Simulation summary

[r²SCAN with HSE06 band edges] CN₄Si₂ (Aea2, no. 41), Pb dopant on a C site (remark: such peaks were too low in GaN): emission maximum assuming radiative electron capture by a center of charge 0 = 1.45 eV
[r²SCAN with HSE06 band edges] MgSe₈Zn₇ (F4̄3m, no. 216), Pd dopant on a Mg site, an ordered alloy (remark: such peaks were too low in GaN): luminescence band maximum for radiative capture of a hole by the defect with charge -1 = 1.34 eV
[r²SCAN with HSE06 band edges + a polaron self-interaction correction] rhombohedral AlLaO₃ (R3̄c, no. 167), Y dopant on an Al site (remark: such peaks were too low in GaN): emission maximum assuming radiative electron capture by a center of charge +1 = 3.44 eV
[r²SCAN with HSE06 band edges] cubic SrTiO3 (Pm-3m), Re on Ti's site (remark: a charge may not be stable; such peaks were too low in GaN): luminescence band maximum for radiative capture of a hole by the defect with charge +2 = 1.25 eV
[r²SCAN with HSE06 band edges] MgSe₄Zn₃ (P4̄3m, no. 215), Zr dopant on a Zn site, an ordered alloy (remark: such peaks were too low in GaN): luminescence band maximum for radiative capture of a hole by the defect with charge +1 = 1.10 eV
[r²SCAN with HSE06 band edges] Al₈As₇Sb (F4̄3m, no. 216), Rh dopant on an Al site, an ordered alloy, on the 16e site with 3 As + 1 Sb neighbours at a mean 2.49 Å (remark: such peaks were too low in GaN): emission maximum assuming radiative electron capture by a center of charge +1 = 0.80 eV
[r²SCAN+rVV10 with HSE06 band edges] CdMg₃Te₄ (P4̄3m, no. 215), Co dopant on a Mg site, an ordered alloy (remark: such peaks were too low in GaN; this method missed its lab check on levels): luminescence band maximum for radiative capture of a hole by the defect with charge -1 = 1.96 eV
[r²SCAN+rVV10 with HSE06 band edges] alpha-MoTe₂, Ru at an interstitial site (remark: a lower state may be missing; a charge may not be stable; such peaks were too low in GaN): emission maximum assuming radiative electron capture by a center of charge +1 = 0.54 eV
[r²SCAN+rVV10 with HSE06 band edges] cristobalite-like GeSe₂ (I4̄2d, no. 122), Ru dopant on a Ge site (remark: a lower state may be missing; such peaks were too low in GaN): luminescence band maximum for radiative capture of a hole by the defect with charge -1 = 1.20 eV
[r²SCAN+rVV10 with HSE06 band edges] monoclinic As₂Se₃, Ar at an interstitial site (remark: the carriers may be the host's own; a lower state may be missing; such peaks were too low in GaN): luminescence band maximum for radiative capture of a hole by the defect with charge -2 = 0.94 eV
[r²SCAN with HSE06 band edges] GaAl3P4 (P-43m), Ta on Al's site, an ordered alloy (remark: such peaks were too low in GaN): luminescence band maximum for radiative capture of a hole by the defect with charge 0 = 1.16 eV
[r²SCAN with HSE06 band edges] ceria (CeO2) (Fm-3m), Ca on Ce's site (remark: such peaks were too low in GaN): emission maximum assuming radiative electron capture by a center of charge +1 = 1.79 eV
[r²SCAN with HSE06 band edges] AlInP₂ (P4̄m2, no. 115), Ba dopant on an In site (remark: such peaks were too low in GaN; this method missed its lab check on levels): emission maximum assuming radiative electron capture by a center of charge 0 = 1.19 eV
[r²SCAN with HSE06 band edges] Aurivillius-phase SrBi2Ta2O9 (Cmc21), P on Bi's site (remark: such peaks were too low in GaN): luminescence band maximum for radiative capture of a hole by the defect with charge 0 = 1.77 eV
[r²SCAN+rVV10 with HSE06 band edges] Al₄AsSb₃ (P4̄3m, no. 215), Cr dopant on an Al site, an ordered alloy (remark: such peaks were too low in GaN; this method missed its lab check on levels): luminescence band maximum for radiative capture of a hole by the defect with charge -1 = 0.87 eV
[r²SCAN with HSE06 band edges] BN (F-43m), interstitial Mn (remark: a lower state may be missing; an unsure finite-size correction; such peaks were too low in GaN): emission maximum assuming radiative electron capture by a center of charge +2 = 3.94 eV
[r²SCAN with HSE06 band edges] S₃SeZn₄ (P4̄3m, no. 215), C at an interstitial site, an ordered alloy (remark: a lower state may be missing; such peaks were too low in GaN): emission maximum assuming radiative electron capture by a center of charge +1 = 1.40 eV
[r²SCAN with HSE06 band edges] luzonite Ga3AlAs4 (P-43m), Ru on Ga's site, an ordered alloy (remark: such peaks were too low in GaN): emission maximum assuming radiative electron capture by a center of charge +1 = 0.72 eV
[r²SCAN with HSE06 band edges] rhombohedral FOY, Au dopant on an Y site (remark: such peaks were too low in GaN): emission maximum assuming radiative electron capture by a center of charge -1 = 1.82 eV
[r²SCAN with HSE06 band edges + a polaron self-interaction correction] HfZrO4 (P-1), Sc on Zr's site, an ordered alloy (remark: a charge may not be stable; such peaks were too low in GaN; this method missed its lab check on levels): emission maximum assuming radiative electron capture by a center of charge 0 = 3.47 eV
[r²SCAN+rVV10 with HSE06 band edges] AlSb (F4̄3m, no. 216), Rh dopant on an Al site (remark: such peaks were too low in GaN): luminescence band maximum for radiative capture of a hole by the defect with charge -1 = 0.80 eV
[r²SCAN+rVV10 with HSE06 band edges] rhombohedral Bi2Te3 (R-3m), interstitial Si (remark: a lower state may be missing; such peaks were too low in GaN; this method missed its lab check on levels): luminescence band maximum for radiative capture of a hole by the defect with charge +3 = 0.28 eV
[r²SCAN with HSE06 band edges + a polaron self-interaction correction] tetragonal perovskite O₃PbTi, Br dopant on an O site, on the 1b site with 1 Ti neighbours at a mean 1.76 Å (remark: such peaks were too low in GaN; this method missed its lab check on levels): luminescence band maximum for radiative capture of a hole by the defect with charge 0 = 2.03 eV
[r²SCAN+rVV10 with HSE06 band edges] Ge₄SSe₃ (P1̄, no. 2), P at an interstitial site, an ordered alloy (remark: a lower state may be missing; such peaks were too low in GaN): emission maximum assuming radiative electron capture by a center of charge +2 = 1.02 eV